formula; symmetry; functional; net magnetic moment (non-collinear calculation) [μB per formula unit]
Cu3Au-type Mn3Ge; -; r²SCAN, by a search for non-collinear orders; 3.68
zinc ferrite (ZnFe2O4); R-3m; r²SCAN+U, by a search for non-collinear orders; 0.00
Ni2CoGaSe4; P1; r²SCAN, by a search for non-collinear orders; 0.00
CdI2-type manganese(II) iodide; -; r²SCAN+U+rVV10, by a search for non-collinear orders; 0.00
Sr3MnAsF5; R3m; r²SCAN, by a search for non-collinear orders; 0.00
Na3MnRhO3F2; P3m1; r²SCAN+U, by a search for non-collinear orders; 0.00
CdFe2S4; P-421m; r²SCAN, by a search for non-collinear orders; 0.00